DFT results

When the Ge-Sc pair (Ge_Al–Sc_Al) in AlN (charge 0, spin 1/2, about C1 symmetry, nucleus: N with 3 Al at 1.88 to 1.91 Å and 1 Ge at 1.93 Å, 1.93 Å from the atom with the most spin) is calculated with hybrid DFT (HSE06) (remark: this charge is never the stable one), the isotropic ¹⁴N hfcc is 43.8 MHz, the nitrogen-14 anisotropic hyperfine parameter (A∥ − a)/2 is 3.47 MHz, the CQ(¹⁴N) is 1.71 MHz, the EFG asymmetry (Vxx − Vyy)/Vzz is 0.25, the local spin population from Voronoi analysis is 0.086 electrons and the Ns↑ − Ns↓ in the atom's PAW sphere is 0.014 electrons. We ran r²SCAN on HSE06 geometries on the C-Mg pair (C_B–Mg_B) in hexagonal BN (at the measured lattice, charge -1, spin 1/2, about C1 symmetry, nucleus: N with 1 C at 1.41 Å and 2 B at 1.43 to 1.46 Å, 1.41 Å from the atom with the most spin) (remark: this charge is never the stable one; in a test radical the isotropic part was over 25% off the all-electron value) and found that its isotropic ¹⁴N hfcc is -2.36 MHz and its nitrogen-14 anisotropic hyperfine parameter (A∥ − a)/2 is 0.62 MHz.